Calculated properties

DD-PBE0 on HSE06 geometries run on ordered Hf₀.₅Zr₀.₅O₂ (Pc), La_Hf-Ta_Hf pair, polar orthorhombic phase, Hf and Zr in alternate (001) planes, charge -1, spin 1/2, about C1 symmetry, nucleus: Ta with 7 O at 1.97 to 2.32 Å, part of the defect and with the most spin finished: N↑ − N↓ in the atom's Voronoi cell = 0.659 electrons
HSE06 hybrid DFT run on (001)Si/SiO₂ structure, O atom (bonded to 1 O at 1.44 Å and 1 Si at 1.65 Å with an angle of 100°; bonded to the added O; 3.9 Å into the amorphous SiO2 from the interface) at an O dangling bond (backed by one Si) with added OH (charge 0; 3.0 Å into the amorphous SiO2 from the interface) in a stack (remark: one small model of the interface) finished: IAO partial charge on O in the ground state = -0.50 e
CCSD(T)//ωB97X-D3(BJ) run on SnCl₃⁻ formation through loss of neutral NSi₂H₆ in DEA to gaseous SnCl₃(NSi₂H₆) (remark: not checked against measurements) finished: thermochemical threshold at 0 K = -0.63 eV
HSE06 ΔSCF on r2SCAN+rVV10 geometries run on AlN(0001) surface with three F atoms per four surface Al atoms, Br atom (bonded to H, and to Al of the surface; donating an H bond to F) of intact adsorbed HBr, coverage 1.00 per nm² (remark: not checked against measurements; the slab has an unscreened polarization field; at best metastable, as a reacted form is lower; a bond of the surface opens) finished: ΔBE(Br 3d5/2) vs. Br bonded to H in HBr(g) = -0.46 eV
PBEsol on r2SCAN+rVV10 geometries run on a free-standing (-111) film of 6 cation layers cut from monoclinic (P21/c) ZrO2, with 2 H2O taken up on each face, doped with 1 Ge for Zr per 44 Å² cell, dopants in the middle layers (remark: not checked against measurements) finished: Ge dissolution energy from rutile-phase GeO₂, with monoclinic ZrO₂ as by-product = 0.993 eV per Ge
r2SCAN molecular dynamics run on hydroxylated monoclinic HfO2(-111), with 2.3 terminal OH, 2.3 bridging OH and 2.3 H2O per nm², one impact of a neutral 50 eV Ar atom, incident along the normal, aimed at a point 0.1 Å from the highest Hf atom, on a line that passes 1.78 Å from O 1.0 Å below the top and 0.10 Å from Hf 2.1 Å below the top, slab at 0 K (remark: the pseudopotentials make the closest collision's repulsion too high; the total energy wasn't well conserved; one trajectory, not a mean) finished: maximum recoil energy of any O target atom = 5.21 eV, maximum recoil energy of any Hf target atom = 24.59 eV, maximum recoil energy of any H target atom = 0.50 eV
HSE06 hybrid DFT run on near-interface V_Si for SiO₂ on polar-face 4H-SiC (model 3), 0.6 Å into the 4H-SiC from interface 1, the Si face, (0001), of 4H-SiC against SiO2, at a site bonded to 3 C + 1 O (remark: one site in one model; includes a wider rearrangement of the stack; this method missed its lab check) finished: ε(-2/-3) − E_VBM, 4H-SiC = 2.97 eV, -2/-3 defect level measured down from the conduction-band bottom of 4H-SiC = 0.16 eV, Fermi level above the amorphous SiO₂ VBM at which charge states -2 and -3 have equal formation energy = 5.49 eV, Ec − E(-2/-3), amorphous SiO₂ = 1.98 eV
r2SCAN+rVV10 run on a free-standing (100) film of 6 cation layers cut from rutile (P42/mnm) TiO2, 2×2 cell, with 1 × (O replaced by 2 Cl) on each face per 54 Å² cell (remark: not checked against measurements) finished: tensile (+) or compressive (−) surface stress along the cell's 5.90 Å axis = -0.19 N/m, surface stress f⊥ (perpendicular to the 5.90 Å cell edge, positive for tension) = -1.33 N/m, absolute shear surface stress along the 5.90 Å lattice vector = 0.07 N/m